crystal; system; method; result
first transition state in the aqueous cleavage of the Si-N bond of Si(NHSiH3)2F-NHSiH3 (a cluster model of silicon nitride) by water (helped by acetic acid); "3 further explicit waters, etchant at 1 mol/L, associative path; at this point: Si-O forms"; B3LYP-D4/C-PCM; "r(Si–N_leaving) 1.732 angstrom; unsigned wavenumber of the imaginary mode 37 cm-1; Si···O distance for the bond being formed 2.690 angstrom; angle of the bond being formed to the leaving-group bond 81 deg"
second intermediate in the aqueous cleavage of the Si-N bond of Si(NH2)(OH)2-N(SiH3)2 (a cluster model of silicon nitride) by two HF; "3 further explicit waters, etchant at 1 mol/L, its parts already together, associative path; at this point: adduct"; B3LYP-D4/C-PCM; r(Si–N_leaving) 1.837 angstrom
the third transition state in the aqueous cleavage of the Si-N bond of SiF3-NHSiH3 (a cluster model of silicon nitride) by H3PO4; "6 further explicit waters, etchant at 1 mol/L, associative path; at this point: Si-O forms"; B3LYP-D4/C-PCM; "r(Si–N_leaving) 1.909 angstrom; unsigned wavenumber of the imaginary mode 81 cm-1; Si···O distance for the bond being formed 3.068 angstrom; angle of the bond being formed to the leaving-group bond 91 deg"
first intermediate (INT1) in the aqueous reaction of HF with SiF3-N(SiH3)2 (silicon nitride cluster model, Si-N scission); "4 further explicit waters, etchant at 1 mol/L, associative path; at this point: adduct"; B3LYP-D4/C-PCM; r(Si–N_leaving) 1.730 angstrom
sixth transition state in the aqueous cleavage of the Si-N bond of SiF2-NH in the ring SiF2NH(SiH2NH)3 (a cluster model of silicon nitride) by water (helped by H3PO4); "3 further explicit waters, etchant at 1 mol/L, associative path; at this point: 3 H transfers"; B3LYP-D4/C-PCM; "r(Si–N_leaving) 1.929 angstrom; unsigned wavenumber of the imaginary mode 318 cm-1"
second transition state in the aqueous cleavage of the Si-N bond of Si(OH)F2-NHSiH3 (a cluster model of silicon nitride) by HO2⁻ (keeping its O-O bond); "3 further explicit waters, etchant at 1 mol/L, associative path; at this point: H transfer"; B3LYP-D4/C-PCM; "r(Si–N_leaving) 1.877 angstrom; unsigned wavenumber of the imaginary mode 965 cm-1"
the third intermediate in the aqueous cleavage of the Si-N bond of SiF3-NHSi(OH)3 (a cluster model of silicon nitride) by water; "3 further explicit waters, in pure water, associative path; at this point: adduct"; B3LYP-D4/C-PCM; "r(Si–N_leaving) 2.007 angstrom; Si–O bond distance (new bond) 1.645 angstrom; angle between the newly bound group and the leaving group at the reaction center 92 deg"
the fourth transition state in the aqueous cleavage of the Si-N bond of Si(NH2)2(OH)-NHSiH3 (a cluster model of silicon nitride) by HF2⁻; "2 further explicit waters, etchant at 1 mol/L, associative path; at this point: Si-N breaks and H transfer"; B3LYP-D4/C-PCM; "r(Si–N_leaving) 3.384 angstrom; unsigned wavenumber of the imaginary mode 52 cm-1"
transition state of the gas-phase ligand exchange SiH(N(CH3)2)3 + Si2H6 → SiH2(N(CH3)2)2 + CH3N(CH3)SiH2SiH3; on the S = 0 spin surface; ωB97X-D3(BJ); "incipient Si–N bond distance 1.97 angstrom; Mayer bond order of the forming Si-N bond 0.61"
the first transition state in the aqueous cleavage of the Si-N bond of Si(NH2)3-NH2 (a cluster model of silicon nitride) by F⁻; "no further explicit waters, etchant at 1 mol/L, associative path; at this point: Si-F forms"; B3LYP-D4/C-PCM; "r(Si–N_leaving) 1.744 angstrom; unsigned wavenumber of the imaginary mode 178 cm-1; Si···F distance for the bond being formed 2.355 angstrom; angle of the bond being formed to the leaving-group bond 79 deg"
the third transition state in the aqueous cleavage of the Si-N bond of Si(OSiH3)(NH2)2-NHSiH3 (a cluster model of silicon oxynitride) by HF2⁻ with NH4⁺; "3 further explicit waters, etchant at 1 mol/L, its parts already together, associative path; at this point: Si-F forms"; B3LYP-D4/C-PCM; "r(Si–N_leaving) 1.712 angstrom; unsigned wavenumber of the imaginary mode 64 cm-1; Si···F distance for the bond being formed 2.792 angstrom; angle of the bond being formed to the leaving-group bond 177 deg"
intermediate 1 for H3O⁺-assisted hydrolytic cleavage of the Si-N bond of SiF3-NHSiF3 (Si₃N₄ model cluster) in aqueous solution; "3 further explicit waters, etchant at 1 mol/L, associative path; at this point: adduct"; B3LYP-D4/C-PCM; "r(Si–N_leaving) 1.718 angstrom; Si–O bond distance (new bond) 1.890 angstrom; angle between the newly bound group and the leaving group at the reaction center 88 deg"
fourth intermediate in the aqueous cleavage of the Si-N bond of SiF3-NHSiH3 (a cluster model of silicon nitride) by water; "2 further explicit waters, in pure water, associative path; at this point: adduct"; B3LYP-D4/C-PCM; "r(Si–N_leaving) 1.967 angstrom; Si–O bond distance (new bond) 1.630 angstrom; angle between the newly bound group and the leaving group at the reaction center 87 deg"
the first intermediate in the aqueous cleavage of the Si-N bond of Si(NH2)2(OH)-NHSiH3 (a cluster model of silicon nitride) by H3PO4; "2 further explicit waters, etchant at 1 mol/L, associative path; at this point: adduct"; B3LYP-D4/C-PCM; r(Si–N_leaving) 1.718 angstrom
transition state 2 for Si-N bond breaking by H2O in the silicon nitride model cluster SiF3-NHSiH3 in water; "2 further explicit waters, in pure water, associative path; at this point: Si-O forms"; B3LYP-D4/C-PCM; "r(Si–N_leaving) 1.730 angstrom; unsigned wavenumber of the imaginary mode 56 cm-1; Si···O distance for the bond being formed 2.624 angstrom; angle of the bond being formed to the leaving-group bond 83 deg"
the intermediate in the aqueous cleavage of the Si-N bond of Si(NH2)2(OH)-NHSiH3 (a cluster model of silicon nitride) by water; "no further explicit waters, etchant at 1 mol/L, associative path; at this point: adduct"; B3LYP-D4/C-PCM; r(Si–N_leaving) 1.749 angstrom
the first transition state in the aqueous cleavage of the Si-N bond of SiF3-N(CH3)2 (a cluster model of SiCN) by acid hydrolysis with H3O⁺; "3 further explicit waters, etchant at 1 mol/L, associative path; at this point: Si-O forms and H transfer"; B3LYP-D4/C-PCM; "r(Si–N_leaving) 1.777 angstrom; unsigned wavenumber of the imaginary mode 65 cm-1; Si···O distance for the bond being formed 3.208 angstrom; angle of the bond being formed to the leaving-group bond 84 deg"
first transition state for Si-N bond cleavage in the silicon nitride cluster model SiF3-NHSiH3 by HF in water; "6 further explicit waters, etchant at 1 mol/L, associative path; at this point: Si-F forms and H transfer"; B3LYP-D4/C-PCM; "r(Si–N_leaving) 1.675 angstrom; unsigned wavenumber of the imaginary mode 32 cm-1; Si···F distance for the bond being formed 3.011 angstrom; angle of the bond being formed to the leaving-group bond 67 deg"
TS2 for cleavage of the Si–N bond of Si(NH2)3–NH2 (silicon nitride cluster model) by aqueous H3PO4; "no further explicit waters, etchant at 1 mol/L, associative path; at this point: Si-N breaks"; B3LYP-D4/C-PCM; "r(Si–N_leaving) 3.112 angstrom; unsigned wavenumber of the imaginary mode 105 cm-1"
TS1 for HF cleavage of the Si-N bond in Si(OH)2F-NHSiH3, a Si3N4 cluster model, in the presence of H3PO4 in water; "3 further explicit waters, etchant at 1 mol/L, its parts already together, associative path; at this point: Si-O forms"; B3LYP-D4/C-PCM; "r(Si–N_leaving) 1.835 angstrom; unsigned wavenumber of the imaginary mode 73 cm-1; Si···O distance for the bond being formed 2.416 angstrom; angle of the bond being formed to the leaving-group bond 72 deg"
third intermediate in breaking the Si-N bond of the silicon nitride model cluster Si(NH2)(OH)2-NH2 with H3PO4 in water; "3 further explicit waters, etchant at 1 mol/L, associative path; at this point: adduct"; B3LYP-D4/C-PCM; r(Si–N_leaving) 1.934 angstrom
first TS of aqueous water attack cleaving the Si-N bond of the silicon nitride model cluster SiF3-NHSiH3; "no further explicit waters, etchant at 1 mol/L, associative path; at this point: Si-O forms and H transfer"; B3LYP-D4/C-PCM; "r(Si–N_leaving) 1.809 angstrom; unsigned wavenumber of the imaginary mode 1480 cm-1; Si···O distance for the bond being formed 1.871 angstrom; angle of the bond being formed to the leaving-group bond 77 deg"
fifth intermediate in the aqueous cleavage of the Si-N bond of Si(NHSiH3)(NH2)2-NHSiH3 (a cluster model of silicon nitride) by HF2⁻ with NH4⁺; "3 further explicit waters, etchant at 1 mol/L, its parts already together, associative path; at this point: adduct"; B3LYP-D4/C-PCM; r(Si–N_leaving) 1.991 angstrom
third transition state for Si–N bond cleavage by aqueous HF2⁻ in the silicon nitride cluster model SiF3-NHSiF3; "3 further explicit waters, etchant at 1 mol/L, associative path; at this point: Si-F forms and 2 H transfers"; B3LYP-D4/C-PCM; "r(Si–N_leaving) 1.759 angstrom; unsigned wavenumber of the imaginary mode 92 cm-1; Si···F distance for the bond being formed 2.551 angstrom; angle of the bond being formed to the leaving-group bond 81 deg"
first intermediate in the aqueous cleavage of the Si-N bond of Si(OSi(OH)3)(OH)2-NHSiH3 (a cluster model of nitride with silica on it) by HO2⁻ (keeping its O-O bond); "3 further explicit waters, etchant at 1 mol/L, associative path; at this point: adduct"; B3LYP-D4/C-PCM; r(Si–N_leaving) 1.734 angstrom
third intermediate in the aqueous cleavage of the Si-N bond of Si(NHSiH3)(NH2)2-NH2 (a cluster model of silicon nitride) by OH⁻ with N(CH3)4⁺; "3 further explicit waters, etchant at 1 mol/L, its parts already together, associative path; at this point: adduct"; B3LYP-D4/C-PCM; "r(Si–N_leaving) 2.057 angstrom; Si–O bond distance (new bond) 1.757 angstrom; angle between the newly bound group and the leaving group at the reaction center 177 deg"
second intermediate in the aqueous cleavage of the Si-N bond of Si(OH)2F-NHSiH3 (a cluster model of silicon nitride) by F⁻ with NH4⁺; "3 further explicit waters, etchant at 1 mol/L, its parts already together, associative path; at this point: adduct"; B3LYP-D4/C-PCM; r(Si–N_leaving) 2.026 angstrom
fourth intermediate in the aqueous cleavage of the Si-N bond of Si(CH3)(NH2)2-NHSiH3 (a cluster model of SiCN) by water (helped by NH3); "3 further explicit waters, etchant at 1 mol/L, associative path; at this point: adduct"; B3LYP-D4/C-PCM; "r(Si–N_leaving) 2.045 angstrom; Si–O bond distance (new bond) 1.612 angstrom; angle between the newly bound group and the leaving group at the reaction center 91 deg"
third transition state in the aqueous cleavage of the Si-N bond of Si(NH2)2-NH in the ring Si(NH2)2NH(SiH2NH)3 (a cluster model of silicon nitride) by water; "3 further explicit waters, in pure water, associative path; at this point: H transfer"; B3LYP-D4/C-PCM; "r(Si–N_leaving) 2.053 angstrom; unsigned wavenumber of the imaginary mode 582 cm-1"
the first intermediate in the aqueous cleavage of the Si-N bond of Si(OPO(OH)2)(OH)2-NHSiH3 (a cluster model of nitride in phosphoric acid) by HF with H3PO4; "3 further explicit waters, etchant at 1 mol/L, its parts already together, associative path; at this point: adduct"; B3LYP-D4/C-PCM; r(Si–N_leaving) 1.975 angstrom
third transition state in the aqueous cleavage of the Si-N bond of Si(NH2)(OH)2-NH2 (a cluster model of silicon nitride) by HF with HCl; "3 further explicit waters, etchant at 1 mol/L, its parts already together, associative path; at this point: 3 H transfers"; B3LYP-D4/C-PCM; "r(Si–N_leaving) 1.962 angstrom; unsigned wavenumber of the imaginary mode 451 cm-1"
third transition state in the aqueous cleavage of the Si-N bond of Si(OSiH3)(NH2)2-NHSiH3 (a cluster model of silicon oxynitride) by H2F3⁻; "3 further explicit waters, etchant at 1 mol/L, associative path; at this point: Si-F forms"; B3LYP-D4/C-PCM; "r(Si–N_leaving) 1.735 angstrom; unsigned wavenumber of the imaginary mode 120 cm-1; Si···F distance for the bond being formed 2.661 angstrom; angle of the bond being formed to the leaving-group bond 86 deg"